Calculated properties

hybrid DFT (HSE06) gives a pair made of an O vacancy and a Sc atom occupying a Hf lattice site in ordered Hf0.5Zr0.5O2 in Pc (polar orthorhombic phase, Hf and Zr in alternate (001) planes, charge 0, spin 1/2, on the O site with 2 Hf and 1 Zr at a mean 2.11 Å, about C1 symmetry, nucleus: Zr with 7 O at 2.04 to 2.28 Å, 3.54 Å from the atom with the most spin) a CQ(⁹¹Zr) of 23.0 MHz, an EFG asymmetry parameter η of 0.27, a Voronoi spin population of the atom of 0.006 electrons, a l = 0 projected spin population in the atom's PAW sphere of 0.002 electrons and an integrated d spin density inside the atomic PAW sphere of 0.004 electrons. r2SCAN on HSE06 geometries predicts that a pair made of F at an interstitial site and a N atom occupying an O lattice site in monoclinic ZrO2 (charge -1, spin 1/2, on the O site with 3 Zr at a mean 2.09 Å, about C1 symmetry, nucleus: Zr with 6 O at 2.05 to 2.32 Å and 1 N at 2.18 Å, 2.18 Å from the atom with the most spin) (remark: this charge is never the stable one) has a CQ(⁹¹Zr) of -33.1 MHz and a Voronoi spin population of the atom of -0.011 electrons.